We ran HSE06 on r²SCAN geometries on a Ga atom (bonded to 5 O; 3.13 Å from the defect) at interstitial H (charge +1; as a hydroxyl; nearest metals Zn at 2.5 Å, Zn at 2.5 Å, Zn at 2.5 Å, In at 2.6 Å and Zn at 3.1 Å) in amorphous In-Ga-Zn-O (In:Ga:Zn = 1:3:6) (remark: such values missed their lab check; a learned potential made the glass) and found that its ⁷¹Ga NMR quadrupolar coupling parameter C_Q is -20.7 MHz.
We ran RPBE//rev-vdW-DF2 on the reaction CH3C(C)O* + O* → CH2C(C)O* + OH* on Mo(110) (remark: not checked against measurements) and found that its reaction energy for separately adsorbed reactants and products is 1.06 eV.
When an O atom (bonded to 1 Ga and 2 Zn; to 1 Ga and 3 Zn without the defect; 2.71 Å from the defect) at an O vacancy (charge 0; the missing O was bonded to 1 In, 1 Ga and 1 Zn; nearest metals In at 1.6 Å, Ga at 1.7 Å, Zn at 2.2 Å, Zn at 3.0 Å and Ga at 3.6 Å) in am-InGaZnO4 is calculated with r2SCAN (remark: such values missed their lab check; a learned potential made the glass), the ¹⁷O quadrupole coupling constant (C_Q) is 3.39 MHz and the electric field gradient asymmetry parameter is 0.52.
We ran rev-vdW-DF2//r²SCAN+rVV10 on the reaction Ni* + F* + CH4(g) → Ni(CH3)* + HF(g) at a top Ni atom (originally bonded to 5 F) on NiF2(110) (1.20 nm² cell) (remark: not checked against measurements) and found that its reaction energy ΔE for taking up the ligand is 1.83 eV.
When NH2 dissociation to NH + H on Rh(111) with 6.0 preadsorbed NH per nm² (1.01 nm² cell) is calculated with rev-vdW-DF2 (remark: not checked against measurements), the reaction energy for separately adsorbed reactants and products is 0.05 eV.
When an O atom (bonded to 3 In and 1 Zn; 3.65 Å from the defect) at an O vacancy holding one H (charge -1; as H on metal; the missing O was bonded to 4 In; nearest metals In at 1.9 Å, In at 2.1 Å, In at 2.3 Å, In at 2.6 Å and Zn at 3.1 Å) in a-InZnO (In:Zn = 1:1) is calculated with r2SCAN (remark: such values missed their lab check; a learned potential made the glass; it may ionize in a larger cell; metals trap two of the electrons, and in HSE06 such forms are almost never as stable as charge +1), the ¹⁷O quadrupole coupling constant (C_Q) is 3.43 MHz and the electric field gradient asymmetry parameter is 0.01.
When the H-P pair (H_i–P_Si) in β-Si3N4 (P63/m, no. 176) (net spin 0 μB at charge +2 and 1 μB at charge +1, in a metastable form at charge +2) is calculated with r2SCAN (remark: it has rearranged away from the named sites; one charge is never the lowest (negative U); the pair isn't bound at some charges), the mass-weighted structural difference ΔQ = (Σ mi ΔR_i²)^½ between charge states +2 and +1 is 1.90 amu^½ Å and the largest shift in atomic position between the relaxed +2 and +1 charge states is 1.16 Å.
When heavily Al-doped Si3Ge (P-4m2) with 2.08% substitution on the Si sublattice (7.5×10²⁰ cm⁻³) (ordered alloy, periodic array of neutral dopants, site beside 2 Si and 2 Ge, at the undoped r2SCAN lattice, site symmetry mm2, no spin-orbit coupling) is calculated with r2SCAN (remark: not checked against measurements; another form is close in energy, and other methods may prefer it), the energy difference between the valence band edge and the Fermi level (Ev − EF) is 0.265 eV and the energy difference between the conduction band edge and the Fermi level (Ec − EF) is 0.772 eV.
We ran r²SCAN+rVV10 on the etch step *RuO2Cl + *Cl → RuO2Cl2(g) (the Ru is an adatom, and takes Cl from the terrace) on Ru(0001) with 4.0 Cl per nm² on its terrace (1.01 nm² cell) (remark: not checked against measurements) and found that its reaction energy with the separated products as the final state is 6.11 eV, its ΔE_rxn (to adsorbed products) is 0.26 eV and its energy change on desorption of the gaseous product is 5.85 eV.
When a WS2/MoS2/WS2 van der Waals heterostructure with the stacking sequence AbA/BcB/AbA (sites lettered from the bottom, anions in capitals, strained to a common lattice) is calculated with HSE06 on r²SCAN+rVV10 geometries (remark: not checked against measurements), the computed VBM–CBM gap is 1.53 eV.
We ran PBEsol on r²SCAN geometries on an extra Mg atom in amorphous MgSiO3 (charge +2, mean over cells) (remark: not checked against measurements; a learned potential made the glass) and found that its migration energy barrier to a distance of 10 Å, referenced to the lowest site is 2.19 eV.
We ran r2SCAN on a Zn atom (bonded to 4 O; 3.82 Å from the defect) at interstitial H (charge +1; as a hydroxyl; nearest metals In at 2.6 Å, Ga at 2.6 Å, In at 2.7 Å, Ga at 2.8 Å and In at 2.8 Å) in amorphous In-Ga-Zn oxide (In:Ga:Zn = 2:1:1) (remark: such values missed their lab check; a learned potential made the glass) and found that its ⁶⁷Zn quadrupole coupling C_Q (eQV_zz/h) is 24.5 MHz and its electric field gradient asymmetry parameter is 0.76.
When gaseous SnI (name: tin monoiodide) is calculated with binary-encounter-Bethe (BEB) theory on Hartree-Fock orbitals with an ωB97M-V threshold (remark: not checked against measurements), the Maxwellian EII rate coefficient at kT_e = 2 eV is 1.3e-15 m³/s, the Maxwellian EII rate coefficient at kT_e = 3 eV is 6.8e-15 m³/s, the Maxwellian EII rate coefficient at kT_e = 5 eV is 3e-14 m³/s and the Maxwellian EII rate coefficient at kT_e = 10 eV is 1.1e-13 m³/s.
We ran r²SCAN+rVV10 on a loss peak (mostly the O-H stretch of hydrogen-bonded OH bonded to two Hf) in the infrared difference spectrum (after less before, reacting groups only, field normal to the surface, 20 cm-1 line width) of the step O-H* + HfI4 → O-HfI3* + HI on hydroxylated (-111) surface of monoclinic HfO2 with 2.3 terminal OH/nm² and 2.3 bridging OH/nm² (1.3 nm² cell) (remark: not checked against measurements; the product may have lower forms) and found that its loss of infrared intensity per cell, expressed as that of a single line of equal height is 110 km/mol.
When the reaction NO* → N* + O* on Al/Co-terminated CoAl(110) is calculated with RPBE//rev-vdW-DF2 (remark: not checked against measurements), the reaction energy for separately adsorbed reactants and products is -1.73 eV.
We ran optB88-vdW//rev-vdW-DF2 on adsorbed SiH2I on Si-terminated NiSi2(111) (remark: the same calculation in rev-vdW-DF2 missed its lab check) and found that its formation energy relative to SiH4(g), HI(g) and H2(g) is -1.63 eV.